crystal, space group, functional, mean free path of electrons at 300 K in r2SCAN [nm]
tetragonal ordered Mg0.5Cd0.5Pt, P4/mmm, "phonons alone in r²SCAN, at 300 K", 32.9